At the PET-OMAD-S (machine-learned potential) level, Al1 Ca2 Si1 Zn2 [P-6m2] shows a ΔEf of -0.34 eV/atom.

At the LAK level, Co4 Mg1 Zr1 [F-43m] (remark: doubtful: it includes the strain energy of another functional's geometry) shows a ΔEf of -0.12 eV/atom.

At the GAM level, Al3 Co1 Sc3 Sn2 [P-62m] shows a ΔEf of -0.31 eV/atom.

According to DFT-LDA, As2 S1 Sc2 Te5 [R3m] (remark: doubtful: it includes the strain energy of another functional's geometry) has a ΔEf of -0.72 eV/atom.

According to PET-OMat-S+D3(BJ) (machine-learned potential), YGaTe3 [Cmc21] has a ΔEf of -0.81 eV/atom.

According to r²SCAN+rVV10, Al1 In1 Sb4 Ti2 [R3m] has a ΔEf of -0.10 eV/atom.

According to PET-MAD-S 1.6 (machine-learned potential), chalcopyrite zinc silicon nitride has a ΔEf of -1.00 eV/atom.

According to PET-MAD-S 1.6 (machine-learned potential), Au1 Br6 Cs1 [R-3] has a ΔEf of -0.69 eV/atom.

According to hybrid DFT (HSE06), Sr2PtCo3 [R-3m] has a ΔEf of -0.17 eV/atom.

According to LAK, Nb3 Ta2 W1 [Amm2] (remark: doubtful: it includes the strain energy of another functional's geometry) has a ΔEf of 0.03 eV/atom.

At the DFT (PBEsol) level, Se1 Sr9 Te2 [C2/m] shows a ΔEf of -0.82 eV/atom.

According to DFT (PBEsol), Al1 Ca1 Cu1 [P-62m] has a ΔEf of -0.24 eV/atom.

At the PET-OMAD-S (machine-learned potential) level, PbSi5C6 [C222] shows a ΔEf of 0.12 eV/atom.

At the r²SCAN+rVV10 level, ordered PbSe0.6Te0.4 [Immm] (remark: doubtful: it includes the strain energy of another functional's geometry) shows a ΔEf of -0.60 eV/atom.

At the DFT-LDA level, As1 Au2 Ca4 P1 [P2/m] (remark: doubtful: it includes the strain energy of another functional's geometry) shows a ΔEf of -0.86 eV/atom.

At the WC level, Co2 Ni1 W1 [P4/mmm] (remark: doubtful: it includes the strain energy of another functional's geometry) shows a ΔEf of -0.07 eV/atom.

According to PET-OMAD-S (machine-learned potential), Pd1 Ta3 [Pm-3n] has a ΔEf of -0.17 eV/atom.

At the DFT (r2SCAN) level, S5 Se1 V3 [Cm] (remark: doubtful: it includes the strain energy of another functional's geometry) shows a ΔEf of -0.96 eV/atom.

According to DFT (r2SCAN), Au1 B1 O2 [I-42d] has a ΔEf of -1.16 eV/atom.

At the DFT (PBEsol) level, Cs2 O5 S1 Se1 [P1] shows a ΔEf of -1.47 eV/atom.

According to hybrid DFT (HSE06), Pt1 Ru5 [P-6m2] (remark: doubtful: it includes the strain energy of another functional's geometry) has a ΔEf of 0.03 eV/atom.

At the PET-OMat-S (machine-learned potential) level, Mg2SeTe [R3m] shows a ΔEf of -1.04 eV/atom.

At the SOGGA level, TiCo4Cu3 [I4/mmm] shows a ΔEf of 0.03 eV/atom.

At the MACE-MPA-0 (machine-learned potential) level, B2 Co1 Ni1 [Amm2] shows a ΔEf of -0.29 eV/atom.

At the PET-OMat-S (machine-learned potential) level, Co1 Ge3 Ni2 [P4/mmm] shows a ΔEf of -0.05 eV/atom.

At the MS1 level, Ni1 Pt1 Ta6 [Pm-3] shows a ΔEf of -0.28 eV/atom.

At the hybrid DFT (HSE06) level, Ir2 Ni1 Si6 [P-3m1] shows a ΔEf of -0.53 eV/atom.

According to vdW-DF3-opt2, Ga1 Nb1 [Cmcm] has a ΔEf of -0.34 eV/atom.

According to hybrid DFT (HSE06), Ga1 K1 Si1 [P-6m2] (remark: doubtful: it includes the strain energy of another functional's geometry) has a ΔEf of -0.12 eV/atom.

At the hybrid DFT (HSE06) level, Au1 Hf2 W1 [P4/mmm] shows a ΔEf of -0.23 eV/atom.

At the BEEF-vdW level, ZrIrCuIn [F-43m] shows a ΔEf of -0.41 eV/atom.

According to hybrid DFT (HSE06), Cr1 O6 Sr2 Ta1 [I4/m] (remark: not the ground state) has a ΔEf of -2.98 eV/atom.